{"compound": "VPt4", "space_group": "I4/m", "system": "(100) surface, 9.2 Å film", "method": "r2SCAN+SOC", "work function Φ [eV]": 5.15}